Simulation summary

PBEsol ΔSCF on r2SCAN+rVV10 geometries gives a surface Mo atom (bonded to 10 Mo, and to Cl and Si of the adsorbate; 0.1 Å above the adsorbate-free surface's top heavy atom; one of 3 alike) beside reacted SiMeCl3 (split into CH3Si (on Mo) and 3 × Cl (on Mo)) on clean Mo(110) surface (at a coverage of 0.89/nm²) (remark: its lab check passed, but had no case like this; other products may be lower) a core-level Mo 3d5/2 binding energy (from the Fermi level, calibrated to one measured line) of 227.86 eV and a core-level Mo 3d5/2 binding-energy shift (relative to the substrate's own line) of -0.04 eV.